First-principles data

## tetragonal AuSe₄Y₅ (I4/m), La_Y (next to 2 Au and 4 Se), sublattice concentration 1/20
HSE06 hybrid DFT results
electronic density of states near the Fermi level (within about 0.4 eV): 0.351 states/eV per atom

## tau-MnAl (P4/mmm)
r2SCAN+rVV10 results
electronic density of states near the Fermi level (within about 0.4 eV): 0.515 states/eV per atom
spin polarisation in the vicinity of the Fermi level: -41.41 %
largest local spin magnetic moment μ_spin: 2.825 μ_B
measured: MnAl (τ, P4/mmm): ordered moment = 1.94 μB (for Mn)

## monoclinic Mo₃NbTi₂ (C2), Hf_Mo (next to 6 Mo, 4 Nb and 4 Ti), sublattice concentration 1/12
BEEF-vdW results
electronic density of states near the Fermi level (within about 0.4 eV): 1.057 states/eV per atom

## monoclinic HfSeTe (Cm)
DFT-LDA results
electronic density of states near the Fermi level (within about 0.4 eV): 0.224 states/eV per atom

## Ag2MnSbSe4 (Pmn21), neutral Sb vacancy, 32-atom cell
r2SCAN meta-GGA results
electronic density of states near the Fermi level (within about 0.4 eV): 0.383 states/eV per atom
spin polarisation in the vicinity of the Fermi level: 53.14 %
M_tot per cell: 15.46 μ_B
largest local spin magnetic moment μ_spin: 4.200 μ_B

## monoclinic Cu₃Pt₂ (Pm), Pt_Cu× (site 1 of 6), supercell size: 30 atoms
vdW-DF-cx results
electronic density of states near the Fermi level (within about 0.4 eV): 0.617 states/eV per atom

## orthorhombic AgAl₄Cu₂ (Fmm2)
DFT (PBEsol) results
electronic density of states near the Fermi level (within about 0.4 eV): 0.361 states/eV per atom

## HfRuRhIn (F-43m), neutral Rh-on-Hf antisite, 32-atom cell
SCAN results
remark: doubtful: the average over energy may be far from the value at the Fermi level itself, and can even change the other way
electronic density of states near the Fermi level (within about 0.4 eV): 0.300 states/eV per atom

## tetragonal Ba₃NiO₅ (I4/mcm), S_O (next to 6 Ba), sublattice concentration 1/20
r2SCAN meta-GGA results
electronic density of states near the Fermi level (within about 0.4 eV): 0.465 states/eV per atom
spin polarisation in the vicinity of the Fermi level: -53.36 %
M_tot per cell: 16 μ_B
largest local spin magnetic moment μ_spin: 1.993 μ_B

## trigonal Ga₂PdPt₃Y₂ (P3m1), V_Y× (next to 6 Ga, 1 Pd and 7 Pt), supercell size: 32 atoms
r2SCAN meta-GGA results
electronic density of states near the Fermi level (within about 0.4 eV): 0.445 states/eV per atom

## tetragonal Ba₂IrO₄ (I4/mmm), Si_O (next to 1 Ir), sublattice concentration 1/20
GAM results
electronic density of states near the Fermi level (within about 0.4 eV): 0.541 states/eV per atom

## hexagonal BiC₂Hf₄Sn (P6̄m2)
rev-vdW-DF2 results
remark: doubtful
electronic density of states near the Fermi level (within about 0.4 eV): 0.398 states/eV per atom